Computed values

Within r2SCAN ΔSCF, an O atom (neighbours Ga at 1.96 Å (which has 4 O), In at 2.19 Å (5 O), In at 2.21 Å (5 O), In at 2.25 Å (5 O); 2.71 Å from the defect) at an O vacancy (charge +2; the missing O was bonded to 2 In, 1 Ga and 1 Zn; nearest metals Ga at 2.1 Å, In at 2.2 Å, In at 2.7 Å, Zn at 2.9 Å and Ga at 3.1 Å) in low-density a-InGaZnO4 (ρ = 4.75 g/cm³) (remark: not checked against measurements; a learned potential made the glass; includes a lasting rearrangement of the glass; without the cell's charged background, about 0.2 eV higher per unit of positive charge) is found to have a core-electron binding energy shift ΔCEBE of O 1s from the O mean in the defect-free film of 1.13 eV.